PBEsol on HSE06 geometries gives Si(C) in 4H-silicon carbide (P6_3mc) (4H polytype, charge +1, spin 1/2, on the quasi-cubic site of C, about C1 symmetry) a N↑ − N↓ summed over all C atoms of 0.57 electrons and a N↑ − N↓ summed over all Si atoms of 0.43 electrons.